DFT results

With r2SCAN+rVV10, we obtain for a (001)-stacked superlattice of perovskite-structured SrTiO3 and BaTiO3 (2 and 2 cation planes in turn, stress-free, space group Cm) (remark: not checked against measurements) an effective coordination number (ECoN) of Ba of 11.9, a maximum displacement d_max of Ba from its ideal site of 0.11 angstrom, an average Ti bond length of 1.953 angstrom, a d_min of Ti bonds of 1.850 angstrom, an effective coordination number (ECoN) of Ti of 5.6 and a maximum displacement d_max of Ti from its ideal site of 0.20 angstrom.
Calculations on the tetragonal (P42/nmc) phase of Hf0.5Zr0.5O2 doped with Ba on 3.12% of cation sites, with 1.56% of the O sites vacant for charge compensation (clamped to the polar phase's (111) plane at +2% biaxial strain, in its own lowest orientation, one quasi-random Zr16Hf15BaO63 cell) with r2SCAN+rVV10 (remark: the tetragonal cell is distorted, and is tetragonal only on average) yield a Ba effective coordination number of 8.4, an average bond length of Ba of 2.652 angstrom, a Hf effective coordination number of 6.4, an average bond length of Hf of 2.129 angstrom, a Zr effective coordination number of 6.6 and an average bond length of Zr of 2.154 angstrom.